| Crystal | System | Method | Remark | Result |
|---|---|---|---|---|
| amorphous mixed oxide of indium, gallium and zinc in the atomic proportions 1:1:4 | nearest metal to an H on metal at an O vacancy holding one H (charge +1) | LAK ΔSCF on r²SCAN geometries | not checked against measurements; a learned potential made the glass; some sites include a lasting rearrangement of the glass | site-to-site variation (1σ) in the Ga 2p core-level shift across the 8 sites where the atom in question is Ga 0.19 eV; site-to-site variation (1σ) in the Zn 2p core-level shift across the 9 sites where the atom in question is Zn 0.29 eV |
| reaction Al(N(CH3)2)(Cp)* → Al(N(CH3)2)* + (Cp)* on Al-terminated NiAl(100) | - | harmonic transition-state theory on rev-vdW-DF2 | this method missed its lab check on barriers; an adsorbate's ring lies on the surface, and has nearly left its metal; the saddle is mainly another motion than the bond's breaking | log₁₀ of the forward rate constant k_f (s⁻¹) at 200 °C 2.7; log₁₀ of the forward rate constant k_f (s⁻¹) at 300 °C 4.7; log₁₀ of the forward rate constant k_f (s⁻¹) at 400 °C 6.1 |
| isolated W adatom at a close-packed step edge of Ir(100) | - | transition-state theory on PBEsol with r²SCAN+rVV10's prefactor | the same calculation in r2SCAN+rVV10 missed its lab check on barriers; the adatom is metastable, as it's lower once it enters or rearranges the surface | jump rate per path parallel to the step at its foot, 25 °C 2.5e-09 s⁻¹; jump rate per path parallel to the step at its foot, 100 °C 4.5e-05 s⁻¹; jump rate per path parallel to the step at its foot, 250 °C 3.2 s⁻¹; jump rate per path parallel to the step at its foot, 400 °C 1600 s⁻¹ |
| hydroxylated monoclinic HfO2(001), with 7.6 bridging OH per nm² | surface Hf atom (bonded to 6 O, and to O of the adsorbate; 1.1 Å below the adsorbate-free surface's top heavy atom) beside the adsorbed product of the step O-HfCl3* + H2O → O-HfCl2(OH)* + HCl (earlier: HfCl4 binds at O-H and loses Cl as HCl), coverage 0.95 per nm² | HSE06 ΔSCF on r²SCAN+rVV10 geometries | its lab check passed, but had no case like this; the product may have lower forms; less sure for a transition metal in a compound | Hf 4f7/2 relative binding energy (substrate line set to zero) 0.28 eV |
| fluorinated bixbyite Y2O3(111), with 9.3 F per nm² | recoil ejection of O from the surface, O atom 0.35 Å below the topmost atom, with 3 O-Y bonds to the surface, 10.97 eV recoil along the outward surface normal, 1.94 nm² cell, 0 K, single trajectory | r²SCAN molecular dynamics | - | O height change z(50.41 fs) − z(0) 3.54 Å; O height change z(62.06 fs) − z(0) 4.07 Å |
| dried amorphous SiO2, with strained, exposed Si and 1.4 free OH per nm² | C atom (bonded to 3 H and N; one of 6 alike) of intact adsorbed SiH(NMe2)3, coverage 0.69 per nm² | r²SCAN+rVV10 | one small patch, and a learned potential made the glass; the surface is metastable, as it has a lower form; at best metastable, as a reacted form is lower | smallest bond length d(C–H) 1.09 Å; longest C–H bond 1.10 Å; C-N bond distance 1.45 Å; perpendicular height above the outermost heavy atom of the adsorbate-free substrate 2.7 Å |
| gaseous GaCl2(iPr-amd) | name: dichloro(N,N'-diisopropylacetamidinato)gallium | G0W0@ωB97X-D3(BJ)//ωB97X-D3(BJ) | not checked against measurements | binding energy of occupied level 14 counted down from the HOMO, degenerate levels counted once 15.6 eV; binding energy of occupied level 15 counted down from the HOMO, degenerate levels counted once 16.0 eV; binding energy of occupied level 16 counted down from the HOMO, degenerate levels counted once 17.0 eV; binding energy of occupied level 17 counted down from the HOMO, degenerate levels counted once 17.4 eV; binding energy of occupied level 18 counted down from the HOMO, degenerate levels counted once 18.2 eV; binding energy of occupied level 19 counted down from the HOMO, degenerate levels counted once 19.3 eV |
| La at an Pd site in a-Pd80Si20 | arithmetic mean over sites | PBEsol on r²SCAN geometries | not checked against measurements; a learned potential made the glass | substitutional formation energy referenced to bulk La and bulk Pd -0.95 eV |